{"formula": "tetragonal TaFe5C", "sg": "P4/mmm, No. 123", "xc": "r2SCAN with spin-orbit coupling in second variation", "μ_orb of the most magnetic atom (r2SCAN) [μ_B]": 0.049}
{"formula": "orthorhombic FePdPt", "sg": "Cmmm, No. 65", "xc": "r2SCAN with spin-orbit coupling in second variation", "μ_orb of the most magnetic atom (r2SCAN) [μ_B]": 0.055}